DFT results

interstitial O near the interface of SiO2 on Si(110), 1.7 Å into the Si from interface 1, bonded to 2 Si at charge 0, bonded to 2 Si at charge -2 by HSE06 (remark: one site in one model; one charge is only metastable; its rebonding leaves an atom further out short of a bond; the defect moves or rebonds away from this site; its depth differs with its charge; this method missed its lab check; includes rebonding) → ΔQ = (Σ mi ΔR_i²)^½ between charge states 0 and -2 13.7 amu^½ Å
interstitial H near the interface of GeO2 on Ge(001), 0.3 Å into the amorphous GeO2 from interface 2, bonded to 1 O at charge +1, bonded to 1 Ge at charge -1 by HSE06 (remark: one site in one model; one charge is only metastable; its rebonding leaves an atom further out short of a bond; this method missed its lab check; includes rebonding) → ΔQ = (Σ mi ΔR_i²)^½ between charge states +1 and -1 19.0 amu^½ Å
AlN, Ta_Al center, net spin 1 μB at charge +1 and 2 μB at charge 0 by DD-r2SCAN → ΔQ in the one-dimensional configuration coordinate diagram (+1/0) 1.88 amu^½ Å, maximum ionic displacement between the +1 and 0 charge states 0.12 Å
bixbyite In2O3 (space group Ia-3), Tc on In's site, on the In site with 6 O neighbours at a mean 2.18 Å, net spin 2 μB at charge +2 and 3 μB at charge +1, in a metastable form at charge +2 by HISS → ΔQ in the one-dimensional configuration coordinate diagram (+2/+1) 1.75 amu^½ Å, maximum ionic displacement between the +2 and +1 charge states 0.14 Å
Si, Se_Si-Ge_Si associate, net spin 0 μB at charge +2 and 1 μB at charge +1 by DD-r2SCAN → ΔQ in the one-dimensional configuration coordinate diagram (+2/+1) 0.49 amu^½ Å, maximum ionic displacement between the +2 and +1 charge states 0.03 Å
wurtzite BeO (space group P6_3mc), Li_Be center, net spin 2 μB at charge +1 and 1 μB at charge 0 by DD-r2SCAN → ΔQ in the one-dimensional configuration coordinate diagram (+1/0) 1.10 amu^½ Å, maximum ionic displacement between the +1 and 0 charge states 0.18 Å
InGaZnO4 (space group P2/m), Vac_Zn-Al_Zn associate, with its cations ordered, net spin 1 μB at charge 0 and 0 μB at charge -1 by HSE06 (remark: one charge is never the lowest (negative U)) → ΔQ in the one-dimensional configuration coordinate diagram (0/-1) 3.67 amu^½ Å, maximum ionic displacement between the 0 and -1 charge states 0.25 Å
hexagonal La2O3 (space group P-3m1), Ni on La's site, net spin 5 μB at charge +2 and 4 μB at charge +1 by DD-r2SCAN (remark: the same atoms are lower as another defect; the spin is unsure) → ΔQ in the one-dimensional configuration coordinate diagram (+2/+1) 5.36 amu^½ Å, maximum ionic displacement between the +2 and +1 charge states 0.63 Å
tetragonal GeO2, Ta_Ge center, net spin 0 μB at charge +1 and 1 μB at charge 0 by r²SCAN (remark: one charge would lose its carrier to a band) → ΔQ in the one-dimensional configuration coordinate diagram (+1/0) 0.98 amu^½ Å, maximum ionic displacement between the +1 and 0 charge states 0.06 Å
In substituting for Hf near the a-HfO2/a-In3GaZn2O8 interface, 2.1 Å into the amorphous HfO2 from interface 1, at a site bonded to 8 O by HSE06 (remark: one site in one model; involves a charge at which the stack's own anions bond to each other; this method missed its lab check; includes rebonding) → ΔQ = (Σ mi ΔR_i²)^½ between charge states +1 and -1 11.0 amu^½ Å
sapphire (Al2O3), Pt_i center, net spin 1 μB at charge -1 and 0 μB at charge -2, in a metastable form at charge -1 by DD-r2SCAN (remark: one charge is never the lowest (negative U)) → ΔQ in the one-dimensional configuration coordinate diagram (-1/-2) 5.82 amu^½ Å, maximum ionic displacement between the -1 and -2 charge states 0.76 Å
cubic Sc2O3, Vac_Sc center, on the Sc site with 6 O neighbours at a mean 2.12 Å, net spin 1 μB at charge 0 and 0 μB at charge -1 by HSE06 (remark: one charge is never the lowest (negative U)) → ΔQ in the one-dimensional configuration coordinate diagram (0/-1) 2.19 amu^½ Å, maximum ionic displacement between the 0 and -1 charge states 0.13 Å